Zr5Pb3S (P63/mcm) was studied in r2SCAN, where its Zr 4d orbital occupancy per atom equals 3.1, its occupied Zr 4d band centre relative to EF equals -2.07 eV, its Pb 6s orbital occupancy per atom equals 1.4, its occupied Pb 6s band centre relative to EF equals -9.46 eV, its Pb 6p orbital occupancy per atom equals 3.0 and its occupied Pb 6p band centre relative to EF equals -2.80 eV.

Within r2SCAN, La2PbZn5 (Cmcm, orthorhombic) is found to have a Pb 6s orbital occupancy per atom of 1.5, an occupied Pb 6s band centre relative to EF of -8.85 eV, a Pb 6p orbital occupancy per atom of 3.4 and an occupied Pb 6p band centre relative to EF of -1.98 eV.

CaIr2ScZr (I-4m2, tetragonal) was studied in r2SCAN, where its Sc 3d orbital occupancy per atom equals 1.8, its occupied Sc 3d band centre relative to EF equals -2.15 eV, its Zr 4d orbital occupancy per atom equals 3.0, its occupied Zr 4d band centre relative to EF equals -2.42 eV, its Ir 5d orbital occupancy per atom equals 8.2 and its occupied Ir 5d band centre relative to EF equals -2.77 eV.

Within r2SCAN, CaO3Te (P2_1, monoclinic) is found to have a Te 5s orbital occupancy per atom of 1.3, a mean energy of the filled tellurium 5s states measured from the valence band edge of -7.96 eV, a Te 5p orbital occupancy per atom of 2.0, a mean energy of the filled tellurium 5p states measured from the valence band edge of -3.84 eV, an O 2p orbital occupancy per atom of 5.1 and a mean energy of the filled oxygen 2p states measured from the valence band edge of -2.08 eV.

C15H19IN2O4S2 (P1, triclinic) was studied in r2SCAN+rVV10, where its N 2p orbital occupancy per atom equals 3.3, its mean energy of the filled nitrogen 2p states measured from the valence band edge equals -5.98 eV, its S 3p orbital occupancy per atom equals 2.5, its mean energy of the filled sulfur 3p states measured from the valence band edge equals -5.43 eV, its I 5p orbital occupancy per atom equals 5.7 and its mean energy of the filled iodine 5p states measured from the valence band edge equals -0.12 eV.

Ag8In3Y (P3m1, trigonal) was studied in r2SCAN, where its In 5p orbital occupancy per atom equals 2.4 and its occupied In 5p band centre relative to EF equals -2.92 eV.

Within r2SCAN+rVV10, C8H4FN3O3 (P-1, triclinic) is found to have a N 2p orbital occupancy per atom of 3.0, a mean energy of the filled nitrogen 2p states measured from the valence band edge of -5.44 eV, a F 2p orbital occupancy per atom of 5.3 and a mean energy of the filled fluorine 2p states measured from the valence band edge of -6.04 eV.

AcS6UZr (P-31c, trigonal) was studied in r2SCAN+rVV10, where its Zr 4d orbital occupancy per atom equals 2.5, its S 3p orbital occupancy per atom equals 4.5 and its mean energy of the filled sulfur 3p states measured from the valence band edge equals -2.15 eV.